First-principles data

| Compound | Symmetry | System | Method | Result | experiment |
|---|---|---|---|---|---|
| Ruddlesden-Popper SrLa2Al2O7 | - | - | hybrid DFT (HSE06) | net magnetization 0.0 μB per atom | - |
| Lu3InC | Pm-3m, No. 221 | - | DFT (PBEsol) | modulus of rigidity (G) 79.1 GPa; E-modulus 185 GPa | - |
| MgAlSb | Cm | - | r2SCAN+rVV10 | density 3.88 g/cm3; signed distance to the hull of all other phases (positive above) 56 meV per atom; cohesive energy 3.06 eV per atom; N(E_F) 0.12 per eV per atom | - |
| Mn2Al3 | I4/mmm, No. 139 | spin-restricted | r2SCAN+rVV10 | density 4.89 g/cm3; cohesive energy 3.44 eV per atom; N(E_F) 1.649 per eV per atom | - |
| Nb3As4 | I-43d | - | r2SCAN+rVV10 | ΔH_f -0.3 eV per atom | - |
| Sc2Ir5SiB2 | P4/mbm | - | DFT (r2SCAN) | net magnetization 0.0 μB per atom | - |
| FeAl | P21/m, No. 11 | - | DFT (r2SCAN) | density 5.41 g/cm3; signed distance to the hull of all other phases (positive above) 24 meV per atom; cohesive energy 4.35 eV per atom; N(E_F) 0.53 per eV per atom | FeAl (Pm-3m): density = 5.56 g/cm³ |
| Bi2TaO5 | P21/c | - | r2SCAN+rVV10 | calculated band gap 0.2 eV | - |
| HgCd2BeTe4 | Cmc21, No. 36 | - | r2SCAN+rVV10 | density 6.31 g/cm3; cohesive energy 2.55 eV per atom | - |
| MgHfMn2 | P4/mmm, No. 123 | - | DFT (r2SCAN) | volume per atom 18 Å^3/atom | - |
| FeCoSi2 | P21 | - | DFT (r2SCAN) | volume per atom 11 Å^3/atom | - |
| In4Ga3P3Se6 | F222, No. 22 | - | r2SCAN+rVV10 | volume per atom 26 Å^3/atom | - |